Calculated properties

Task: estimate the mBEEF result for Ta_Al^0 (next to 6 Al and 6 Ta) in Al2Ta3ZrC2 [P3m1, trigonal] (32-atom supercell, referenced to the pure elements) (remark: doubtful: it includes the strain energy of another functional's geometry).
Answer: E_f 1.26 eV

Task: estimate the SevenNet-l3i5 (machine-learned potential) result for a neutral C interstitial in NbMo8 [I4/mmm] (27-atom cell, Nb-rich).
Answer: E_f 0.51 eV

Q: What does PET-MAD-S 1.6 (machine-learned potential) give for V_Ga^0 (5-fold site) in Ga3ZnLa [P-1, triclinic] (30-atom supercell, referenced to the pure elements)?
A: The E_f is 0.68 eV.

Task: estimate the r2SCAN result for V_Zr^0 in PdRu3Zr2Si3 [Amm2, orthorhombic] (36-atom supercell, referenced to the pure elements).
Answer: E_f 3.28 eV

Task: estimate the r2SCAN result for a neutral O vacancy (next to 2 Al) in Sr3TiAl2O9 [P-3m1] (45-atom cell, from the pure elements).
Answer: E_f -0.31 eV

Task: estimate the rVV10 result for V_Se^0 (site 2 of 2) in AgSe2O5 [P-1, triclinic] (32-atom supercell, referenced to the pure elements).
Answer: E_f 3.66 eV

Task: estimate the HSE06 result for Y_In^0 in InNi4Y [F-43m, cubic] (24-atom supercell, referenced to the pure elements) (remark: doubtful: it includes the strain energy of another functional's geometry).
Answer: E_f 0.01 eV

Task: estimate the BEEF-vdW result for V_Mo^0 in ordered W2.5Mo0.5Al [P-4m2, tetragonal] (32-atom supercell, referenced to the pure elements) (remark: doubtful: it includes the strain energy of another functional's geometry).
Answer: E_f 3.51 eV

Q: What does r²SCAN+D3(BJ)-ATM give for V_P^0 (site 5 of 7) in Al5GaInP7 [R3m, rhombohedral] (42-atom supercell, referenced to the pure elements) (remark: doubtful: it includes the strain energy of another functional's geometry)?
A: The E_f is 4.63 eV.

Task: estimate the HSE06 result for a neutral S vacancy (next to 1 Al, 2 Cr and 1 Zn) in ZnCrAlS4 [Imma] (28-atom cell, from the pure elements) (remark: doubtful: it includes the strain energy of another functional's geometry).
Answer: E_f 3.77 eV

Q: What does r2SCAN give for V_O^0 in RuYPO [P4/nmm, tetragonal] (32-atom supercell, referenced to the pure elements)?
A: The E_f is 5.80 eV.

Task: estimate the r²SCAN+rVV10 result for Al_Mo^0 in Al2CuMo [Cmmm, orthorhombic] (32-atom supercell, referenced to the pure elements).
Answer: E_f 0.17 eV

Task: estimate the r²SCAN+SOC result for Pb_i^0 in Pb3Zr5Se [P6_3/mcm, hexagonal] (36-atom supercell, referenced to the pure elements) (remark: doubtful: it includes the strain energy of another functional's geometry).
Answer: E_f 5.95 eV

Q: What does BLYP give for V_La^0 (next to 5 P and 1 Sb) in ordered LaP0.8Sb0.2 [C2/m, monoclinic] (30-atom supercell, referenced to the pure elements) (remark: doubtful: it includes the strain energy of another functional's geometry)?
A: The E_f is 6.04 eV.

Task: estimate the PBEsol result for V_Al^0 (site 2 of 6) in Al3N2P [Cm, monoclinic] (36-atom supercell, referenced to the pure elements).
Answer: E_f 4.18 eV

Q: What does LDA give for O_i^0 in In3CoY8 [P6_3mc, hexagonal] (24-atom supercell, referenced to the pure elements) (remark: doubtful: it includes the strain energy of another functional's geometry)?
A: The E_f is -4.97 eV.

Task: estimate the PBEsol result for V_Ca^0 in Ga4Pd2RuCa [R-3m, rhombohedral] (32-atom supercell, referenced to the pure elements).
Answer: E_f 3.00 eV

Task: estimate the PET-MAD-S 1.6 (machine-learned potential) result for a neutral Se-on-Pt antisite in PtSeTe [P21/m] (24-atom cell, from the pure elements) (remark: doubtful: it relaxed to a cell whose proportions differ from the given one's by over 8%).
Answer: E_f 2.05 eV

Task: estimate the MACE-MPA-0 (machine-learned potential) result for V_Cu^0 (5-fold site) in Zn4Cu3La2Mg [P-4m2, tetragonal] (30-atom supercell, referenced to the pure elements).
Answer: E_f 0.70 eV

Q: What does r²SCAN+rVV10 give for a neutral Br interstitial in La2GeBr2 [P-3m1] (35-atom cell, from the pure elements)?
A: The E_f is -0.81 eV.

Q: What does GAM give for V_Mo^0 (next to 8 Ge and 2 Si) in ordered MoSi0.5Ge1.5 [Cm, monoclinic] (36-atom supercell, referenced to the pure elements) (remark: doubtful: it includes the strain energy of another functional's geometry)?
A: The E_f is 4.19 eV.

Task: estimate the PBEsol result for a neutral O vacancy in Ra2IrNiO6 [Fm-3m] (30-atom cell, from the pure elements).
Answer: E_f 2.45 eV

Task: estimate the r²SCAN+SOC result for Pb_Mg^0 (site 3 of 3) in Pb4Mg3S3Se4 [R3m, rhombohedral] (42-atom supercell, referenced to the pure elements) (remark: doubtful: it includes the strain energy of another functional's geometry).
Answer: E_f 1.93 eV

Q: What does HSE06 give for P_As^0 (site 3 of 3) in Nb5TaAs3P3 [Imm2, orthorhombic] (48-atom supercell, referenced to the pure elements) (remark: doubtful: it includes the strain energy of another functional's geometry)?
A: The E_f is -0.55 eV.